We ran r²SCAN on AgCdAuGeTe4(105) (I-4) and found that its surface energy σ is 0.3 J m⁻².
When Ca6N3IBr2(0001) (P-3m1) (alternate slab termination) is calculated with r²SCAN (remark: may be polar), the surface energy σ is 1.2 J m⁻².
When the (01-12) surface of Y2MgCS2 (P-3m1) is calculated with r²SCAN, the surface energy σ is 0.8 J m⁻².
When Pb3Cd2O8(110) (P4332) is calculated with r²SCAN, the surface energy σ is 0.7 J m⁻².